Formula; Space group; System; Theory; Remark; Result
CuSnO2; P4mm, #99; -; LDA; -; "density of electronic states g(E) within roughly 0.2 eV on either side of the Fermi level 0.468 states/eV per atom; Fermi velocity averaged over the Fermi surface 3.310 10⁵ m/s"
NiZrP2; P4/nmm, #129; (100) surface plane, 5.4 Å film; AM05; -; density of electronic states g(E) within roughly 0.2 eV on either side of the Fermi level 0.649 states/eV per atom
calcium diazenide; I4/mmm, #139; (100) surface plane, 5.4 Å film; PBE; -; density of electronic states g(E) within roughly 0.2 eV on either side of the Fermi level 0.637 states/eV per atom
AgCuAl; Imm2, #44; (100) surface plane, 7.6 Å film; PBEsol; -; density of electronic states g(E) within roughly 0.2 eV on either side of the Fermi level 0.263 states/eV per atom
MgYTl; P-62m, #189; -; PBE; doubtful; density of electronic states g(E) within roughly 0.2 eV on either side of the Fermi level 0.200 states/eV per atom
δ′-niobium mononitride; P63/mmc, #194; (10-10) surface plane, 7.7 Å film; PBEsol; -; density of electronic states g(E) within roughly 0.2 eV on either side of the Fermi level 0.468 states/eV per atom
NiFe; C2/m, #12; (001) surface plane, 12.8 Å film; PBEsol; -; "density of electronic states g(E) within roughly 0.2 eV on either side of the Fermi level 0.914 states/eV per atom; spin polarisation of the electronic states near the Fermi level -60.17 %; maximum local spin moment 2.874 μ_B"
iron; Fm-3m, #225; -; PBE; doubtful; "density of electronic states g(E) within roughly 0.2 eV on either side of the Fermi level 1.606 states/eV per atom; Fermi velocity averaged over the Fermi surface 3.769 10⁵ m/s"